Simulation summary

bare TiN(100), reaction MoO2Cl2 → MoO2Cl* + Cl* at a full inhibitor layer of octylphosphonic acid (bound by OctPO3H2 → PC8H18O3* + ½ H2; 5.0 per nm²), 1.78 nm² cell
functional: rev-vdW-DF2//r2SCAN+rVV10
remark: not checked against measurements
adsorbed-product state energy with respect to the isolated reactants: 0.54 eV

clean Cu(111) surface, reaction C12H28NSi* + H2 → SiMe2(nOct)(NMe2) + H* at a full inhibitor layer of (dimethylamino)dimethyl(octyl)silane (bound by SiMe2(nOct)(NMe2) → SiC12H28N* + ½ H2; 1.3 per nm²), 1.48 nm² cell
functional: RPBE//r2SCAN+rVV10
remark: r2SCAN+rVV10 missed its lab check on layers' densities and losses
adsorbed-product state energy with respect to the isolated reactants: -0.98 eV
E(separated products) − E(separated reactants): -2.41 eV
energy of desorption of the volatile product: -1.43 eV

clean Ru(0001) surface, reaction HfCp2Me2 → C12H15Hf* + H* (by C-H scission; HfCp2Me2 = bis(cyclopentadienyl)dimethylhafnium) at a full inhibitor layer of bis(dimethylamino)dimethylsilane (bound by SiMe2(NMe2)2 → SiC6H17N2* + ½ H2; 1.9 per nm²), 1.57 nm² cell
functional: rev-vdW-DF2//r2SCAN+rVV10
remark: not checked against measurements; the inhibitors move aside, over an unknown barrier
adsorbed-product state energy with respect to the isolated reactants: 0.32 eV

clean W(110) surface, reaction SiH2(NEt2)2 → SiH(NEt2)2* + H* (SiH2(NEt2)2 = bis(diethylamino)silane) at a full inhibitor layer of aniline (bound by aniline → C6H6N* + ½ H2; 2.7 per nm²), 1.48 nm² cell
functional: optB88-vdW//r2SCAN+rVV10
remark: not checked against measurements
adsorbed-product state energy with respect to the isolated reactants: -0.64 eV